First-principles data

Calculations on the initial uptake of MoCl5 after the inhibitor aniline (100 Pa; a layer with a one-molecule gap in each cell wherever it stays) on bare Mo(110) versus β-Si3N4(0001) with 6.0 OH and 6.0 NH per nm² (precursor at 10 Pa) with transition-state theory on rev-vdW-DF2//r2SCAN+rVV10 (no better than guessing on published processes) (remark: this method missed its lab check on sticking probabilities; first steps on ideal surfaces, not a film's selectivity; the slab has a lower form; this approach missed its lab check on selectivity; uptake on Mo(110) may be too high; uptake on hydroxylated Si3N4 may be too high) yield a log₁₀ of the uptake selectivity ratio, Mo(110) over hydroxylated Si3N4, at 250 °C of 6.5, a log₁₀ of the uptake selectivity ratio, Mo(110) over hydroxylated Si3N4, at 400 °C of 6.0 and a log₁₀ of the uptake selectivity ratio, Mo(110) over hydroxylated Si3N4, at 550 °C of 5.7.